a free-standing (111) film of 5 cation layers cut from non-polar orthorhombic (Pbcn) HfO2, indexed on a 4.9 × 5.7 × 5.2 Å cell, with 2 × (O replaced by NH) on each face per 48 Å² cell by r2SCAN+rVV10 (remark: not checked against measurements; it may have no barrier to the lower form; sensitive to the arrangement of H; only metastable) => avg. O bond length (O CN = 4, lower-E_vac side) 2.21 angstrom, average net charge from Bader partitioning for oxygen bonded to 4 cations at the surface with the lower vacuum energy level -1.34 e
N on O's site in amorphous InGaZnO4 (cooled at 270 K/ps), at an O site originally bonded to Ga at 1.82 Å, In at 2.14 Å, In at 2.32 Å, Fermi level at the conduction band minimum, against ½N2 and ½O2 by hybrid DFT (HSE06) (remark: a learned potential made the glass; not checked against measurements, and a related check on crystals missed; a single hole may be bound too weakly; one site in one model) => defect formation energy, q = 0 4.56 eV